Simulation summary

Formula, Symmetry, System, Functional, Remark, Surface energy γ [J m⁻²]
NiPdCo2(11-20) surface, "P-6m2, hexagonal", 3.8 Å thick film, HSE06 hybrid DFT, doubtful: it includes the strain energy of another functional's geometry, 1.20